Simulation summary

Within PBEsol+DMFT, HfPdBi [P-62m] is found to have a largest paramagnetic-state d-shell local moment at long times of 0.007 Bohr magnetons, a max. instantaneous d moment of 0.678 Bohr magnetons and a quasiparticle mass renormalization of 1.005.
Within PBEsol+DMFT, a Nb_Sc⁰ center in ScNbCo4 [F-43m] (24-atom simulation cell) is found to have a largest paramagnetic-state d-shell local moment at long times of 0.298 Bohr magnetons and a max. instantaneous d moment of 1.768 Bohr magnetons.
Within PBEsol+DMFT, the (010) surface of RhPt2Ge4 [C2/m] (5.0 Å film) is found to have a largest paramagnetic-state d-shell local moment at long times of 0.060 Bohr magnetons, a max. instantaneous d moment of 1.160 Bohr magnetons and a quasiparticle mass renormalization of 1.026.
CsMnBiCl6 [P312] was studied in PBEsol+DMFT, where its largest paramagnetic-state d-shell local moment at long times equals 4.858 Bohr magnetons and its max. instantaneous d moment equals 4.872 Bohr magnetons.
LaPdMnGe2 [I-4m2] was studied in PBEsol+DMFT, where its largest paramagnetic-state d-shell local moment at long times equals 3.328 Bohr magnetons and its max. instantaneous d moment equals 3.521 Bohr magnetons.
Within PBEsol+DMFT, the (100) facet of Ba2CuO3 [Immm] (film thickness 5.6 Å) is found to have a largest paramagnetic-state d-shell local moment at long times of 0.256 Bohr magnetons, a max. instantaneous d moment of 0.878 Bohr magnetons and a quasiparticle mass renormalization of 2.057.
Hg2CuTi-type Mn2CoGe was studied in PBEsol+DMFT, where its largest paramagnetic-state d-shell local moment at long times equals 2.793 Bohr magnetons and its max. instantaneous d moment equals 3.113 Bohr magnetons.
A Fe_Bi center in Ta3Bi2S6 [P63/mcm] (on 1 of 8 sublattice sites) was studied in PBEsol+DMFT, where its largest paramagnetic-state d-shell local moment at long times equals 2.771 Bohr magnetons and its max. instantaneous d moment equals 2.889 Bohr magnetons.
Within PBEsol+DMFT, a Co_Pt⁰ center in TiCo2Pt [P4/mmm] (32-atom simulation cell) is found to have a largest paramagnetic-state d-shell local moment at long times of 0.451 Bohr magnetons and a max. instantaneous d moment of 1.600 Bohr magnetons.
Within PBEsol+DMFT, a Cd_Pt center in L10 NiPt [P4/mmm] (with 25% cadmium) is found to have a largest paramagnetic-state d-shell local moment at long times of 0.298 Bohr magnetons and a max. instantaneous d moment of 1.033 Bohr magnetons.
Rb2TiF5 [P4/mmm] was studied in PBEsol+DMFT, where its largest paramagnetic-state d-shell local moment at long times equals 0.978 Bohr magnetons and its max. instantaneous d moment equals 1.224 Bohr magnetons.
Within PBEsol+DMFT, InPd4Bi3 [Imm2] is found to have a largest paramagnetic-state d-shell local moment at long times of 0.024 Bohr magnetons, a max. instantaneous d moment of 0.688 Bohr magnetons and a quasiparticle mass renormalization of 1.013.
Co3Ni2AgAl15 [Cm] was studied in PBEsol+DMFT, where its largest paramagnetic-state d-shell local moment at long times equals 0.332 Bohr magnetons, its max. instantaneous d moment equals 1.391 Bohr magnetons and its quasiparticle mass renormalization equals 1.452.
Within PBEsol+DMFT, a V_Mn⁰ center (4-fold site) in Y3Mn3S8 [R-3m] (28-atom simulation cell) (remark: not the ground state) is found to have a largest paramagnetic-state d-shell local moment at long times of 4.459 Bohr magnetons and a max. instantaneous d moment of 4.509 Bohr magnetons.
Within PBEsol+DMFT, the (110) facet of Sc3Rh2Ag [P4/mmm] (film thickness 4.5 Å) is found to have a largest paramagnetic-state d-shell local moment at long times of 0.000 Bohr magnetons, a max. instantaneous d moment of 1.171 Bohr magnetons and a quasiparticle mass renormalization of 1.014.
Within PBEsol+DMFT, VPt2Se6 [P-31m] is found to have a largest paramagnetic-state d-shell local moment at long times of 1.665 Bohr magnetons and a max. instantaneous d moment of 2.254 Bohr magnetons.
Within PBEsol+DMFT, CrMn2AuN [P2] is found to have a largest paramagnetic-state d-shell local moment at long times of 3.191 Bohr magnetons and a max. instantaneous d moment of 3.437 Bohr magnetons.
The (10-11) surface of Mn2Fe2Co [R-3m] (6.3 Å film) was studied in PBEsol+DMFT, where its largest paramagnetic-state d-shell local moment at long times equals 2.754 Bohr magnetons and its max. instantaneous d moment equals 3.171 Bohr magnetons.
Within PBEsol+DMFT, an Al_Mo center in D019 MoCo3 (with 16.7% aluminum) is found to have a largest paramagnetic-state d-shell local moment at long times of 0.259 Bohr magnetons and a max. instantaneous d moment of 1.769 Bohr magnetons.
C substituting for N in FePdNi2N [P4/mmm] (1 in 6) was studied in PBEsol+DMFT, where its largest paramagnetic-state d-shell local moment at long times equals 2.531 Bohr magnetons and its max. instantaneous d moment equals 2.766 Bohr magnetons.
A V_Mn⁰ center in Ruddlesden-Popper Sr3Mn2O7 (48-atom simulation cell) was studied in PBEsol+DMFT (remark: not the ground state), where its largest paramagnetic-state d-shell local moment at long times equals 2.933 Bohr magnetons and its max. instantaneous d moment equals 3.146 Bohr magnetons.
Within PBEsol+DMFT, a N_O center (site 1 of 4) in alpha-Cu2As2O7 (on 1 of 28 sublattice sites) (remark: not the ground state; doubtful: the run may have ended in a false, metastable or unconverged electronic or spin state) is found to have a largest paramagnetic-state d-shell local moment at long times of 0.969 Bohr magnetons and a max. instantaneous d moment of 1.043 Bohr magnetons.
Within PBEsol+DMFT, the (001) facet of MnCoPt2Ni2 [P2/m] (film thickness 12.7 Å) is found to have a largest paramagnetic-state d-shell local moment at long times of 3.793 Bohr magnetons and a max. instantaneous d moment of 3.912 Bohr magnetons.
Within PBEsol+DMFT, Cu substituting for Si in Zn2SiO4 [I-42d] (1 in 4) is found to have a largest paramagnetic-state d-shell local moment at long times of 0.664 Bohr magnetons and a max. instantaneous d moment of 1.036 Bohr magnetons.